First-principles data

bare monoclinic HfO2(001), F atom (bonded to Mo; F-Mo 1.81 Å; one of 2 alike) of intact adsorbed MoF6, coverage 0.95 per nm² | HSE06 ΔSCF on r²SCAN+rVV10 geometries (remark: not checked against measurements; the surface is metastable, as it has a lower form; partly dissociated, with a bond stretched by over 18%; at best metastable, as a reacted form is lower; a bond of the surface opens; less sure, as electrons probably drifted into a level that the hole pulls down) | core-level F 1s binding-energy shift (relative to F bonded to Mo in gaseous MoF6): -1.81 eV